Computed values

aqueous [Ti(C3H5O3)(OH)(H2O)3]²⁺, octahedral, singlet, ligand bound by 1 alcohol O and 1 carboxyl O, protonated at carboxyl O; ligand, in any protonation state: L-lactate by B3LYP-D4/C-PCM with 12 explicit outer waters → average Ti–O_alc distance 1.830 Å, average Ti–O(carboxyl) bond length 2.193 Å, mean titanium–oxygen distance for coordinated OH⁻ 1.755 Å, average Ti–Ow bond distance 2.065 Å, number of solute–outer water hydrogen bonds with the solute as donor 8, number of HOH···solute hydrogen bonds from the outer waters 1